Calculations on AlCd2LiO4 (I-42m) with r²SCAN+D3(BJ)-ATM yield a mean electron mass of 0.31 electron masses. With LDA, we obtain for zircon-type yttrium phosphate an energy of formation of -3.4 eV per atom. With r²SCAN+rVV10, we obtain for Ag2CdHfS2Te2 (Fmm2) (remark: doubtful: it includes the strain energy of another functional's geometry) an energy of formation of -0.6 eV per atom. Calculations on SrPdBr6 (R-3m) with PET-MAD-S 1.6+D3(BJ) (machine-learned potential) (remark: doubtful: it relaxed to a cell whose proportions differ from the given one's by over 8%; without LO-TO splitting) yield a top optical phonon of 236 cm⁻¹.